DFT results

## trigonal Fe4 Li4 S4 Se3 Te1 in P3m1
SevenNet-0 (machine-learned potential) results
volume: 20.5 Å³ per atom

## Bi3SbTe6 in Cm, sheet, 2 layers
DFT (LDA) results
theoretical band gap: 0.54 eV

## B33 HfNi in Cmcm, (010) surface, 4.9 Å film
DFT-PBEsol results
theoretical band gap: 0.00 eV

## monoclinic Ge5 N8 Si1 in Pm, neutral Va_Ge center (site 1 of 5), 28-atom simulation cell
mBJ results
remark: doubtful
theoretical widest gap near the Fermi level: 2.095 eV

## BaGe3 in P63/mmc
SevenNet-l3i5 (machine-learned potential) results
formation energy: -0.38 eV per atom

## hexagonal intermetallic CoAg in P-6m2
DFT-PBE results
lattice constant a: 2.714 Å
lattice constant c: 4.585 Å
density: 9.468 g/cm³
mean distance to the nearest neighbour: 2.714 Å
shortest distance between two atoms: 2.714 Å

## tetragonal intermetallic HfPdBi in I4mm, neutral Bi_Hf center, 27 atoms per supercell, pure elements as reference
PET-OMat-S (machine-learned potential) results
formation energy: 0.70 eV

## orthorhombic intermetallic Fe4Ni in Fmmm, (0 1 0) slab, 7.8 Å slab
DFT-PBEsol results
remark: doubtful
spin polarisation near the Fermi level: -19.22 %